Simulation summary

Ti₃Mo₂Pt [Cmmm] / DFT (PBEsol) / Debye temperature derived from elastic moduli: 361.5 K
Pd5Se [P-1] / DFT (PBEsol) / Debye temperature derived from elastic moduli: 266.8 K
CaPdGa₂Si [C2] / DFT (r2SCAN) / Debye temperature derived from elastic moduli: 329.9 K
Sn₂PbCdTe₄ [Cmmm] / DFT (PBEsol) / Debye temperature derived from elastic moduli: 186.4 K
WIr2Al [P4/mmm] / DFT (PBEsol) / Debye temperature derived from elastic moduli: 433.1 K
Cr2MnZnF8 [C2/m] / DFT (PBEsol) (remark: not the ground state) / Debye temperature derived from elastic moduli: 361.7 K
Sr5N2Se2 [C2/m] / DFT (r2SCAN) / Debye temperature derived from elastic moduli: 257.2 K
Ca6SeTe5 [C2/m] / DFT (PBEsol) / Debye temperature derived from elastic moduli: 261.3 K / reciprocal of the direction-averaged inverse hole effective mass: 0.314 m0
In₃Ga₂P₄Sb [Cm] / MACE-MPA-0 (machine-learned potential) / Debye temperature derived from elastic moduli: 285.7 K
Sc₃As₂Se [Immm] / DFT (PBEsol) / Debye temperature derived from elastic moduli: 421.2 K
Ge₂SnN₄ [R3m] / DFT (PBEsol) / Debye temperature derived from elastic moduli: 633.7 K
Zr₆NbBi [Amm2] / PET-OMat-S (machine-learned potential) / Debye temperature derived from elastic moduli: 187.3 K
La₃AlTl₃Sn₂ [Cm] / SevenNet-0 (machine-learned potential) / Debye temperature derived from elastic moduli: 122.7 K
V₅Cu [P2/m] / DFT (PBEsol) (remark: doubtful: it relaxed to a cell whose proportions differ from the given one's by over 8%) / Debye temperature derived from elastic moduli: 410.6 K
double perovskite Ca₂CrSbO₆ / DFT (PBEsol) / Debye temperature derived from elastic moduli: 622.4 K
TeSO₄ [Ima2] / MACE-MPA-0 (machine-learned potential) / Debye temperature derived from elastic moduli: 281.8 K
LaPdZn₂Si [Imm2] / DFT (PBEsol) / Debye temperature derived from elastic moduli: 283.3 K
Al₁₂CoNi₂ [C2/m] / PET-OMat-S (machine-learned potential) / Debye temperature derived from elastic moduli: 474.5 K
Ti₃FeCoZn [I4/mmm] / PET-OMat-S (machine-learned potential) / Debye temperature derived from elastic moduli: 408.2 K
MgHgZn2Te3Se [P1] / hybrid DFT (HSE06) / Debye temperature derived from elastic moduli: 197.9 K
HgHfTiAg [Cmm2] / DFT (PBEsol) / Debye temperature derived from elastic moduli: 237.8 K
PtAuAgZn [P4mm] / DFT (PBEsol) / Debye temperature derived from elastic moduli: 235.2 K
Zr₂IrPtSi₂ [Pmn2₁] / DFT (PBEsol) / Debye temperature derived from elastic moduli: 430.3 K
Nb₄SnAuC₂ [C2/m] / PET-OMat-S (machine-learned potential) / Debye temperature derived from elastic moduli: 382.3 K
Ti₂Zn₅Si [Pbam] / DFT (r2SCAN) / Debye temperature derived from elastic moduli: 471.7 K
MoRh2Zn [P4/mmm] / DFT-LDA / Debye temperature derived from elastic moduli: 464.6 K
Zn₄SSe₂Te [Amm2] / DFT (r2SCAN) / Debye temperature derived from elastic moduli: 280.9 K
Ca₃Mg₂Al₇ [C2/m] / DFT (PBEsol) / Debye temperature derived from elastic moduli: 471.2 K
RuIrCuAl [P4mm] / DFT (PBEsol) / Debye temperature derived from elastic moduli: 404.6 K
ScPtGaAl [Cmc21] / DFT (PBEsol) / Debye temperature derived from elastic moduli: 348.5 K
Ti₂VSi₆ [C222] / DFT (PBEsol) / Debye temperature derived from elastic moduli: 783.7 K
Pd3Ni5 [Cmmm] / MACE-MPA-0 (machine-learned potential) / Debye temperature derived from elastic moduli: 395.6 K